When MnIrCl6 (C2) is calculated with r2SCAN+rVV10, the largest single-site spin moment (m_max) is 4.065 μB.

When cubic SrAuP (#198) is calculated with r2SCAN+D4, the atomic volume is 23.9 A^3/atom.

When S substituting for C in Mo2PtC (P-3m1) (1 in 9) is calculated with SevenNet-l3i5 (machine-learned potential), the substitution energy E_sub is 1.58 eV.

When a neutral hafnium vacancy defect in cubic HfMn4Ga (#216) (supercell size: 24 atoms) is calculated with DFT (r2SCAN), the average outward relaxation of the first-neighbor shell around the defect is -0.037 Å and the largest displacement magnitude among host-lattice atoms is 0.054 Å.

When a two-dimensional structure of beta-arsenic(III) telluride (3 monolayers) is calculated with HISS+SOC, the calculated min. direct gap is 0.620 eV and the direction-averaged hole mass m_h (harmonic mean) is 0.244 mₑ. In experiments on bulk As2Te3 (monoclinic, C2/m), the band gap is 1.0 eV (0 K).

We ran TASK on the tetragonal BaCrS2 (001) surface (#129) (film thickness 9.0 Å) and found that its E_vac − E_F is 3.01 eV.

When a two-dimensional structure of orthorhombic zirconium(IV) fluoride (#68) (2 monolayers) is calculated with r2SCAN+D3(BJ), the cleavage energy E_cl is 0.25 J m⁻².

When monoclinic CdZn5S3Se3 (#8) is calculated with hybrid DFT (HSE06), the unit-cell parameter a is 14.77 Å, the unit cell dimension b is 3.979 Å and the c-axis length is 9.511 Å.

When a neutral phosphorus vacancy defect (6-fold site) in monoclinic Sc3Ni4P4 (#12) (supercell size: 33 atoms) is calculated with mBEEF, the electronic DOS in a window of about ±0.4 eV centered on the Fermi energy is 0.381 states/eV per atom.

We ran hybrid DFT (HSE06) on the tetragonal SrIr2Si2 (100) surface (#139) (film thickness 8.2 Å) (remark: doubtful: it includes the strain energy of another functional's geometry) and found that its surface formation energy is 1.69 J m⁻².

We ran HSEsol on the tetragonal gallium orthoniobate (110) surface (#109) (film thickness 4.6 Å) and found that its calculated min. direct gap is 5.011 eV.

When the trigonal MgPbSnSe3 (11-20) surface (#156) (film thickness 6.2 Å) is calculated with TASK, the electron affinity χ is 3.29 eV.